| Formula | Space group | Functional | Result |
|---|---|---|---|
| rhombohedral NiLaO3 | - | r2SCAN | minimum nickel–oxygen bond distance d_min 1.94 angstrom; minimum lanthanum–oxygen bond distance d_min 2.44 angstrom |
| AgIn3As2Te2 | P-4m2 | r2SCAN+rVV10 | minimum indium–arsenic bond distance d_min 2.65 angstrom; minimum silver–tellurium bond distance d_min 2.75 angstrom |
| Zr4CN | I41md | r2SCAN | minimum zirconium–nitrogen bond distance d_min 2.26 angstrom; minimum zirconium–carbon bond distance d_min 2.30 angstrom |
| rhombohedral ZnBa2TeO6 | R-3m | r2SCAN | minimum tellurium–oxygen bond distance d_min 1.93 angstrom; minimum zinc–oxygen bond distance d_min 2.01 angstrom; minimum barium–oxygen bond distance d_min 2.81 angstrom |
| LiNbO3-type ZnGeO3 | R3c | r2SCAN | minimum germanium–oxygen bond distance d_min 1.87 angstrom; minimum zinc–oxygen bond distance d_min 1.97 angstrom |
| trigonal Mo3SCl7 | P3m1 | r2SCAN+U+rVV10 | minimum molybdenum–sulfur bond distance d_min 2.45 angstrom; minimum molybdenum–chlorine bond distance d_min 2.48 angstrom |
| LaY3O6 | Ia-3 | r2SCAN | minimum yttrium–oxygen bond distance d_min 2.25 angstrom; minimum lanthanum–oxygen bond distance d_min 2.41 angstrom |
| hexagonal PuBr2F | P63/mmc | r2SCAN+rVV10 | minimum plutonium–fluorine bond distance d_min 2.37 angstrom; minimum plutonium–bromine bond distance d_min 3.07 angstrom |
| tetragonal AgSrTeF | P4/nmm | r2SCAN | minimum strontium–fluorine bond distance d_min 2.53 angstrom; minimum silver–tellurium bond distance d_min 2.90 angstrom |
| rhombohedral YbSiTe3 | R-3 | r2SCAN+rVV10 | shortest Si–Si distance 2.30 angstrom; minimum silicon–tellurium bond distance d_min 2.52 angstrom; minimum ytterbium–tellurium bond distance d_min 3.08 angstrom |
| Th2Re2Si2C | C2/m | r2SCAN | minimum rhenium–carbon bond distance d_min 1.94 angstrom; minimum rhenium–silicon bond distance d_min 2.44 angstrom; minimum thorium–carbon bond distance d_min 2.74 angstrom |
| hexagonal Ti3SiN2 | P63/mmc | r2SCAN | minimum titanium–nitrogen bond distance d_min 2.09 angstrom; minimum titanium–silicon bond distance d_min 2.64 angstrom |
| monoclinic AuIrBa6 | C2/m | r2SCAN+rVV10 | minimum barium–iridium bond distance d_min 3.03 angstrom; minimum barium–gold bond distance d_min 3.24 angstrom |
| monoclinic Ca5Si2N6 | C2/m | r2SCAN | minimum silicon–nitrogen bond distance d_min 1.73 angstrom; minimum calcium–nitrogen bond distance d_min 2.32 angstrom |
| Ni2GeO4 | Fd-3m | r2SCAN+U | minimum germanium–oxygen bond distance d_min 1.78 angstrom; minimum nickel–oxygen bond distance d_min 2.06 angstrom |
| Mn4SiO4(TeO3)Cl2 | P21/m | r2SCAN+U+rVV10 | minimum silicon–oxygen bond distance d_min 1.63 angstrom; minimum oxygen–tellurium bond distance d_min 1.90 angstrom; minimum manganese–oxygen bond distance d_min 2.04 angstrom; minimum manganese–chlorine bond distance d_min 2.40 angstrom |